DFT results

Calculations on scheelite-type calcium molybdate (I41/a) with r2SCAN meta-GGA yield a conduction-band density of states effective mass of 3.05 m_e, an effective electron mass m_n* in the direction of lowest mass of 2.49 m_e, an electron effective mass in the heaviest direction of 5.25 m_e, an energy separation to the next conduction band at the CBM of 0.42 eV, a hole DOS mass of 6.05 m_e and a smallest principal effective mass of holes of 2.20 m_e.
With r2SCAN+rVV10, we obtain for KSbS2 (R-3m) a conduction-band density of states effective mass of 0.43 m_e, an effective electron mass m_n* in the direction of lowest mass of 0.20 m_e, an electron effective mass in the heaviest direction of 2.69 m_e, an energy separation to the next conduction band at the CBM of 1.28 eV, a hole DOS mass of 12.11 m_e and a smallest principal effective mass of holes of 0.90 m_e.
With r2SCAN+D4, we obtain for TiNBr (titanium nitride bromide) (R-3m) a conduction-band density of states effective mass of 3.86 m_e, a minimum energy separation to the next conduction band for states near the CBM of 0.85 eV, an effective electron mass m_n* in the direction of lowest mass of 0.84 m_e, an energy separation to the next conduction band at the CBM of 0.87 eV, a hole DOS mass of 1.77 m_e and a smallest energy separation to the next band among states near the valence band maximum of 0.33 eV.
Calculations on ScOBr (scandium oxybromide) (C2/m) with r2SCAN+D4 yield a conduction-band density of states effective mass of 5.29 m_e, a minimum energy separation to the next conduction band for states near the CBM of 0.01 eV, an effective electron mass m_n* in the direction of lowest mass of 1.35 m_e, an energy separation to the next conduction band at the CBM of 0.04 eV, a hole DOS mass of 4.91 m_e and a smallest energy separation to the next band among states near the valence band maximum of 0.00 eV.
With r2SCAN+rVV10, we obtain for CsPbI3 (cesium lead iodide) (Cmcm) a conduction-band density of states effective mass of 2.37 m_e, an effective electron mass m_n* in the direction of lowest mass of 0.14 m_e, an electron effective mass in the heaviest direction of 11.26 m_e, an energy separation to the next conduction band at the CBM of 1.10 eV, a hole DOS mass of 0.99 m_e and a smallest principal effective mass of holes of 0.36 m_e.